DFT results

formula  space group  system  method  result
monoclinic BeAs2  C2/c  -0.8% biaxial strain parallel to (001)  LAK  computed smallest direct gap 0.983 eV
Y2C electride  -  under +5.4% shear between [0001] and [11-20]  revTPSS  density of states within about 0.2 eV of the Fermi level 0.898 states/eV per atom; mean Fermi velocity 2.110 10⁵ m/s